Calculated properties

Calculations on Ag2TeSe2 (C2/m) with r2SCAN+rVV10 yield a G-modulus of 10 GPa and a Young modulus of 30 GPa.

With r2SCAN's bands fitted to HSE06's (with spin-orbit coupling), we obtain for SnLi₂SeS₂ (Cmc2₁) a band gap used in the calculation (HSE06 with spin-orbit coupling) of 3.16 eV.

Calculations on Al2SbAs (I-42d) with derived from AMSET without the carriers' screening of phonons (r2SCAN's bands fitted to HSE06's, with spin-orbit coupling), and from the phonons' Boltzmann equation (r2SCAN+rVV10) yield a peak p-type ZT at 600 K with the lattice thermal conductivity scaled from 300 K of 0.087.

With vdW-DF-cx, we obtain for Ni₂MgTb₂ (P4/mbm) a formation energy per atom of -0.38 eV per atom.

Calculations on tetragonal silicon(IV) sulfide (110) with r²SCAN yield an IP of 7.03 eV.

Calculations on Pd₅Te₂ (401̄) (C2/m) with r2SCAN+rVV10 yield a surface energy γ of 1.01 J/m².

With HSE06, we obtain for InLaSrO₄ (Pca2₁) a calculated minimum direct band gap of 4.34 eV, a calculated band gap including spin-orbit coupling of 4.34 eV, a crystallographic density D_x of 6.18 g/cm3 and a signed distance to the hull of all other phases (positive above) of 35 meV per atom.

With r2SCANh, we obtain for Zr₂SrO₅ (Pnma) an optical dielectric constant of 3.70, a minimum optical phonon frequency at q = 0 of 63 cm^-1 and a maximum phonon frequency ω_max at Γ (with NAC) of 802 cm^-1.

Calculations on ordered Mg₀.₅Zn₀.₅Se (Pmn2₁) with HSE06 yield a calculated minimum direct band gap of 2.98 eV.

Calculations on Ti₂ZrO (Cmmm) with r²SCAN yield a 300 K resistivity of 8-nm-wide square nanowires from r2SCAN, corrected for spin-orbit interaction where applicable of 31.8 μΩ cm, a r2SCAN Drude scattering time τ of electrons at 300 K, including any SOC correction of 13.2 fs, a r2SCAN Ziman electron-phonon resistivity at 77 K, SOC-corrected where applicable of 2.59 μΩ cm, a Drude plasma energy at the r2SCAN level, with any correction for the spin-orbit interaction of 3.64 eV, a temperature coefficient of the phonon-limited resistivity at 300 K (r2SCAN, with any spin-orbit correction) of 0.403 % per K and a ρ_max/ρ_min over directions (r2SCAN, SOC-corrected where applicable) of 1.85.

Calculations on CdLu₂O₄ (Pnma) with r²SCAN yield a G-modulus of 46 GPa and a Young modulus of 116 GPa.

Calculations on WRa₃O₆ (Fm3̄m) with r2SCAN with the gap of HSE06, with independent particles yield a maximum refractive index over all polarization directions at a wavelength of 450 nm of 2.14.

With Boltzmann equation in the hybrid HSE06, we obtain for V₂MgO₅ (Cmcm) a proportion of lattice thermal conductivity due to interband phonon tunnelling at 300 K (Boltzmann transport, HSE06) of 6.39 % and a HSE06 mean relative line width of the phonon modes at 300 K from the Peierls-Boltzmann equation of 2.31 %.

Calculations on Tl2SeBr4 (I4/mmm) (gap: HSE06, wavelength: 589, thickness: 500) with an independent-particle absorption spectrum (r2SCAN, shifted to HSE06's gap) yield a calculated energy of the absorption threshold above the fundamental gap of 0.99 eV, a refractive index n (λ = 589 nm) of 2.39 and a birefringence value (Δn) at λ = 589 nm of 0.504.

Calculations on BiNi2BP2O10 (P21/m) (temperature: 300, grain: 20, mass of: Bi, mass: 59.0) with Boltzmann equation in r2SCAN+U, with Bi's mass set to 59 (remark: without scattering by spins) yield a lattice thermal conductivity along the b axis at 300 K (BTE, r2SCAN+U) with the atomic mass of one element modified of 3.14 W/m·K, a r²SCAN+U Boltzmann transport lattice thermal conductivity κ_lat along c at 300 K with one element assigned a different mass of 4.09 W/m·K and an average lattice thermal conductivity for a grain size of 20 nm at 300 K (BTE, r2SCAN+U, atomic mass of one element changed) of 1.94 W/m·K.

With r²SCAN, we obtain for HfMg₂O₄ (C2/m) an ε_elec from r2SCAN of 3.20.

Calculations on ordered Mg₀.₂₅Cd₀.₅Zn₀.₂₅Te (I4̄) with HSE06 yield a HSE06 BTE lattice thermal conductivity κ_L in the best-conducting direction at 300 K of 5.45 W/m·K.

Calculations on Zr₂HfN₄ (100) (Pnma) with r²SCAN yield a surface energy γ of 1.87 J/m².

With r²SCAN, we obtain for GaNb₅C₂ (Immm) a crystallographic density D_x of 7.99 g/cm3, a signed distance to the hull of all other phases (positive above) of 203 meV per atom, an atomisation energy per atom of 6.66 eV per atom and a density of states at the Fermi level of 0.34 per eV per atom.

With r²SCAN, we obtain for AlZr₃C₄ (Pm3̄m) a G-modulus of 136 GPa and a Young modulus of 336 GPa.

With linear response in r2SCAN, we obtain for ZrY₂N₃ (P3̄m1) an electron-phonon mass enhancement parameter λ of 0.42.

With phonons at Γ and the response to a field (r2SCAN+rVV10), we obtain for TlTeI₃ (P2₁/c) (temperature: 900, bands: hse06, carriers: holes, doping: 19) a DC dielectric constant specified in the AMSET settings of 19.3 and an effective polar optical phonon energy ħω_po of 11 meV.

With HSE06, on the structure from r2SCAN+U, of the electrons alone, at long wavelengths, we obtain for SrLaNiRuO6 (Pc) a refractive index n (HSE06) of 2.370 and a HSE06-calculated refractive-index anisotropy Δn of 0.018.

With Boltzmann equation in r2SCAN, with Ca's mass set to 112.4, we obtain for Mg₅CaO₆ (C2/m) (temperature: 300, mass of: Ca, mass: 112.4) a r2SCAN Boltzmann-transport lattice thermal conductivity κ_lat at 300 K, averaged over x, y and z, with the mass of one element artificially changed of 9.58 W/m·K, a lattice thermal conductivity along the most conductive direction at 300 K (BTE, r2SCAN, atomic mass of one element changed) of 10.31 W/m·K, a minimum over directions of the lattice thermal conductivity κ_l at 300 K from r2SCAN Boltzmann transport with mass substitution on one element of 8.81 W/m·K, a ratio of maximum to minimum directional lattice thermal conductivity at 300 K from the Boltzmann transport equation with r2SCAN and an altered atomic mass for one element of 1.17, a direction-averaged κ_L at 300 K without isotope scattering (r2SCAN phonon BTE, modified atomic mass for one element) of 9.83 W/m·K and an average phonon linewidth-to-frequency ratio at 300 K from the r2SCAN Boltzmann transport equation with the mass of one element modified of 1.43 %.